r²SCAN+D3(BJ) gives monoclinic Sb₄S₂TeSe₃ (Pm) a heat of formation of -0.28 eV per atom.
HSE06 predicts that rhombohedral strontium tin sulfide (SrSnS₂) (R3̄m) has a calculated E_gap of 1.91 eV.